{"formula": "Al2 Ga1 Rh1 Sc3 Sn2", "sg": "Amm2, #38", "case": "(010) surface, 17.9 Å film", "xc": "SG4", "remark": "doubtful: it includes the strain energy of another functional's geometry", "surface energy σ [J m-2]": 1.22}
{"formula": "C3 Mo1 N1 Ti3", "sg": "R3m, #160", "case": "(11-20) surface, 4.5 Å film", "xc": "PET-OMat-S (machine-learned potential)", "surface energy σ [J m-2]": 3.05}
{"formula": "Ir6NiGa5", "sg": "Immm", "case": "(001) surface, 12.7 Å film", "xc": "HSE06 hybrid DFT", "remark": "doubtful: it includes the strain energy of another functional's geometry", "surface energy σ [J m-2]": 1.70}
{"formula": "CsI2Br", "sg": "Pnma", "case": "(001) surface, 14.5 Å film", "xc": "HISS+SOC", "remark": "doubtful: it includes the strain energy of another functional's geometry", "surface energy σ [J m-2]": 0.07}
{"formula": "Al1 Cu2", "sg": "P-3m1, #164", "case": "(10-10) surface, 7.1 Å film", "xc": "DFT-LDA", "remark": "doubtful: it includes the strain energy of another functional's geometry", "surface energy σ [J m-2]": 1.63}
{"formula": "Ga4 Pd1 Sc5", "sg": "P4/mmm, #123", "case": "(101) surface, 13.0 Å film", "xc": "PET-OMAD-S (machine-learned potential)", "surface energy σ [J m-2]": 1.50}
{"formula": "galena (PbS)", "case": "(110) surface, 8.3 Å film", "xc": "MACE-MPA-0 (machine-learned potential)", "surface energy σ [J m-2]": 0.21}
{"formula": "B1 InSe", "case": "(001) surface, 8.7 Å film", "xc": "DFT-LDA", "remark": "doubtful: it includes the strain energy of another functional's geometry", "surface energy σ [J m-2]": 0.42}
{"formula": "S2 Sn1 Sr1", "sg": "Pmn21, #31", "case": "(100) surface, 10.4 Å film", "xc": "r2SCAN meta-GGA", "remark": "doubtful: it includes the strain energy of another functional's geometry", "surface energy σ [J m-2]": 0.62}
{"formula": "Au3 La1 Sr1", "sg": "Cmcm, #63", "case": "(001) surface, 9.1 Å film", "xc": "HSE06 hybrid DFT", "remark": "doubtful: it includes the strain energy of another functional's geometry", "surface energy σ [J m-2]": 0.81}
{"formula": "Ag2HgGeS3Te", "sg": "Cm", "case": "(010) surface, 12.0 Å film", "xc": "DFT (PBEsol)", "surface energy σ [J m-2]": 0.29}
{"formula": "Sc2Pd3Au4", "sg": "C2/m", "case": "(001) surface, 8.0 Å film", "xc": "PET-OMAD-S (machine-learned potential)", "surface energy σ [J m-2]": 1.61}
{"formula": "Cl3 Mn1 Na1", "sg": "R-3, #148", "case": "(10-11) surface, 16.2 Å film", "xc": "HSE06 hybrid DFT", "surface energy σ [J m-2]": 0.24}
{"formula": "Rb1 S1 Tl1", "sg": "P3m1, #156", "case": "(11-20) surface, 8.6 Å film", "xc": "BLYP+D3", "remark": "doubtful: it includes the strain energy of another functional's geometry", "surface energy σ [J m-2]": 0.38}
{"formula": "Pb5 S1 Se2 Te2", "sg": "Immm, #71", "case": "(100) surface, 8.8 Å film", "xc": "PET-OMat-S (machine-learned potential)", "surface energy σ [J m-2]": 0.20}
{"formula": "Ba4 Ge1 Si1", "sg": "R-3m, #166", "case": "(11-20) surface, 8.3 Å film", "xc": "r2SCAN+D3(BJ)-ATM", "surface energy σ [J m-2]": 0.58}
{"formula": "tetragonal LiYF4", "case": "(001) surface, 5.3 Å film", "xc": "HISS", "remark": "doubtful: it includes the strain energy of another functional's geometry", "surface energy σ [J m-2]": 0.73}
{"formula": "Co2Ni3", "sg": "I4/mmm", "case": "(110) surface, 3.4 Å film", "xc": "HSE06 hybrid DFT", "remark": "doubtful: it includes the strain energy of another functional's geometry", "surface energy σ [J m-2]": 1.69}
{"formula": "Cd1 La1 Pd1", "sg": "P-62m, #189", "case": "(10-10) surface, 13.2 Å film", "xc": "r2SCAN meta-GGA", "surface energy σ [J m-2]": 1.13}
{"formula": "In2HfSiO7", "sg": "Cm", "case": "(010) surface, 8.8 Å film", "xc": "r2SCAN meta-GGA", "surface energy σ [J m-2]": 1.14}
{"formula": "Cd4 Hg1 O5", "sg": "C2/m, #12", "case": "(100) surface, 9.6 Å film", "xc": "r2SCAN+D3(BJ)", "surface energy σ [J m-2]": 1.88}
{"formula": "Ba2CdB2O6", "sg": "C2/m", "case": "(100) surface, 8.5 Å film", "xc": "r2SCAN meta-GGA", "surface energy σ [J m-2]": 0.80}
{"formula": "Bi1 Hf1 Mg1", "sg": "P4/nmm, #129", "case": "(100) surface, 4.3 Å film", "xc": "vdW-DF3-opt1", "remark": "doubtful: it includes the strain energy of another functional's geometry", "surface energy σ [J m-2]": 1.24}
{"formula": "Nb3Ni2", "sg": "I4/mmm", "case": "(110) surface, 4.5 Å film", "xc": "AM05", "remark": "doubtful: it includes the strain energy of another functional's geometry", "surface energy σ [J m-2]": 2.40}